Simulation summary

## ordered Hg0.5Zn0.5Se0.5Te0.5 (No. 156)
HSE06 results
theoretical direct band gap: 0.202 eV

## GeScSbSe4 (No. 160), two-dimensional structure, thickness 1 layer
PBE+D3(BJ) results
average nearest-neighbor distance: 2.673 angstrom
vertical distance between the top and bottom atoms: 9.896 angstrom
lattice parameter a: 3.868 angstrom

## ordered Ga0.8Al0.2P (No. 119), (100)-oriented surface, 7.7 Å thick film
PBEsol results
electron affinity: 4.3 eV

## InOBr (Pmmn), sheet, 2 layers
PBE+D3(BJ) results
remark: doubtful
direction-averaged hole mass m_h (harmonic mean): 1.333 m0

## CdLi2SiO4 (No. 31)
MACE-MPA-0 (machine-learned potential) results
enthalpy of formation: -2.3 eV atom⁻¹

## NiSi, thin film exposing the (100) face, roughly 10 Å in thickness, outermost Si sites occupied by Ge
PBE results
D(E) averaged from about 0.2 eV below to about 0.2 eV above E_F: 0.415 states/eV per atom

## hexagonal Na3P (No. 194), (0001)-oriented surface, 4.4 Å thick film
r2SCAN results
electron affinity: 1.8 eV

## NbSe2 (No. 194), two-dimensional structure, thickness 1 layer
PBE+D3(BJ) results
cleavage energy: 0.6 J/m^2